Computed values

single Si vacancy in the near-interface region of Si₂N₂O on (001)-oriented Si, 0.9 Å into Si from interface 1, site bonded to 2 N and 2 Si
functional: HSE06
remark: one site in one model; a nearby site is lower; a lower state of another sort isn't counted; includes a wider rearrangement of the stack; the carrier is trapped on other atoms nearby; its rebonding leaves an atom further out short of a bond; this method missed its lab check
thermodynamic transition level ε(+1/0) relative to the valence band maximum of amorphous Si₂N₂O: 1.92 eV
CTL (+1/0) depth below the a-Si₂N₂O CBM: 3.09 eV
0/-1 trap level above the silicon valence band edge: 0.95 eV
separation of the Si conduction-band bottom from the 0/-1 charge-state transition level, E_CBM − ε: 0.17 eV
thermodynamic transition level ε(0/-1) relative to the valence band maximum of amorphous Si₂N₂O: 2.45 eV
CTL (0/-1) depth below the a-Si₂N₂O CBM: 2.56 eV